First-principles data

We ran harmonic transition-state theory on r2SCAN+rVV10//rev-vdW-DF2 on the reaction Ru(acac)2(CO)2* → Ru(CH3C(O)CHC(CH2)O)(acac)(CO)2* + H* on Ru(10-15) precovered with 4.1 CH3 per nm² (1.69 nm² cell, acac: acetylacetonate) (remark: the same calculation in rev-vdW-DF2 missed its lab check on clean surfaces' barriers; any barrier to entering the layer is left out; may be too fast, as any rise to the separated fragments isn't counted) and found that its log10 of the reactive uptake coefficient at 300 °C, excluding site blocking by the layer is 0.0. When the decomposition of surface-bound H<sub>2</sub>O to surface-bound OH and H on Mo(321) with 2.7 coadsorbed CH<sub>2</sub>CHCH<sub>2</sub> per nm² (surface cell area 1.11 nm²) is calculated with harmonic transition-state theory on r2SCAN+rVV10//rev-vdW-DF2 (remark: the same calculation in rev-vdW-DF2 missed its lab check on clean surfaces' barriers; any barrier to entering the layer is left out), the log10 of the reactive uptake coefficient at 300 °C, excluding site blocking by the layer is 0.0. We ran harmonic transition-state theory on RPBE//rev-vdW-DF2 on the reaction Ru(chd)(CO)3* → Ru(CO)3* + chd* on Al-terminated RuAl(100) precovered with 1.9 CH3CH(CH2)CH3 per nm² (1.61 nm² cell, chd: 1,3-cyclohexadiene) (remark: a lower path may have been missed; any barrier to entering the layer is left out; DFT didn't follow the whole path; may be too fast, as any rise to the separated fragments isn't counted) and found that its log10 of the reactive uptake coefficient at 300 °C, excluding site blocking by the layer is -16.5. When the elementary step Ni(PF<sub>3</sub>)<sub>4</sub>* → Ni(PF<sub>3</sub>)<sub>3</sub>* + PF<sub>3</sub>* on NiSi(111) with mixed Ni/Si termination is calculated with harmonic transition-state theory on r2SCAN+rVV10//rev-vdW-DF2 (remark: the same calculation in rev-vdW-DF2 missed its lab check on barriers), the log10 of the reaction probability per incident gas molecule at 300 °C is -8.4. When the Al(C<sub>2</sub>H<sub>5</sub>)<sub>3</sub>* → Al(C<sub>2</sub>H<sub>5</sub>)<sub>2</sub>* + C<sub>2</sub>H<sub>5</sub>* step on a mixed Al/Ni-terminated NiAl(110) slab carrying 1.2 co-adsorbed acac per nm² (1.64 nm² cell, acac: acetylacetonate) is calculated with harmonic transition-state theory on RPBE//rev-vdW-DF2 (remark: may be too fast, as any rise to the separated fragments isn't counted), the log10 of the reactive uptake coefficient at 300 °C, excluding site blocking by the layer is -13.7. We ran harmonic transition-state theory on rev-vdW-DF2 on the reaction chd* → cyclo[CH<sub>2</sub>CHCHCHCHCH]* + H* on Rh(111) precovered with 9.9 F per nm² (1.01 nm² cell, chd: 1,3-cyclohexadiene) (remark: this method missed its lab check on clean surfaces' barriers; any barrier to entering the layer is left out; may be too fast, as any rise to the separated fragments isn't counted) and found that its log10 of the reactive uptake coefficient at 300 °C, excluding site blocking by the layer is 0.0. When the reaction Ir(CH2CHCHCH2)(Cp)* → Ir(CH2CHCCH2)(Cp)* + H* on Ir(111) precovered with 5.6 CO per nm² (surface cell area 1.61 nm²) is calculated with harmonic transition-state theory on RPBE//rev-vdW-DF2 (remark: the barrier may be too low, as DFT didn't follow the whole path; any barrier to entering the layer is left out; the saddle is mainly another motion than the bond's breaking; may be too fast, as any rise to the separated fragments isn't counted), the log10 of the reactive uptake coefficient at 300 °C, excluding site blocking by the layer is -15.4. When the reaction Pt(CH3)3(Cp)* → Pt(cyclo[CCHCHCHCH])(CH3)3* + H* on Si-terminated PtSi(011) (axes b < a < c) precovered with 17.7 Pt per nm² (surface cell area 1.58 nm²) is calculated with harmonic transition-state theory on r2SCAN+rVV10//rev-vdW-DF2 (remark: the same calculation in rev-vdW-DF2 missed its lab check on clean surfaces' barriers; the surface itself rearranges; may be too fast, as any rise to the separated fragments isn't counted), the log10 of the reaction probability per incident gas molecule at 300 °C is 0.0. We ran harmonic transition-state theory on optB88-vdW//rev-vdW-DF2 on the reaction CoCp2* → Co(cyclo[CCHCHCHCH])(Cp)* + H* on Co/Si-terminated CoSi(100) precovered with 10.2 H per nm² (1.56 nm² cell) (remark: the same calculation in rev-vdW-DF2 missed its lab check on clean surfaces' barriers; any barrier to entering the layer is left out; may be too fast, as any rise to the separated fragments isn't counted) and found that its log10 of the reactive uptake coefficient at 300 °C, excluding site blocking by the layer is -0.1. We ran harmonic transition-state theory on RPBE//rev-vdW-DF2 on the reaction Si2H6* → SiH3SiH2* + H* on Si-terminated C54-TiSi2(111) precovered with 5.9 I per nm² (1.36 nm² cell) (remark: the layer has a lower arrangement that the search missed; the surface itself rearranges; the layer rearranges into a higher form than its reference, and a lower one may exist; any barrier to entering the layer is left out) and found that its log10 of the reactive uptake coefficient at 300 °C, excluding site blocking by the layer is -16.4. When the reaction AlI3* → AlI2* + I* on Al-terminated Al3Ta(110) precovered with 17.9 Ta per nm² (1.4 nm² cell) is calculated with harmonic transition-state theory on rev-vdW-DF2 (remark: this method missed its lab check on clean surfaces' barriers; may be too fast, as any rise to the separated fragments isn't counted; further bonds break past the saddle), the log10 of the reaction probability per incident gas molecule at 300 °C is 0.0. When I loss from MoI<sub>4</sub>* to give MoI<sub>3</sub>* and I* on the Si-terminated (112) facet of tetragonal-phase MoSi<sub>2</sub> already carrying 7.3 H adatoms per nm² (surface cell area 1.24 nm²) is calculated with harmonic transition-state theory on rev-vdW-DF2 (remark: this method missed its lab check on clean surfaces' barriers; the surface itself rearranges; the layer rearranges into a higher form than its reference, and a lower one may exist; may be too fast, as any rise to the separated fragments isn't counted), the log10 of the reactive uptake coefficient at 300 °C, excluding site blocking by the layer is 0.0.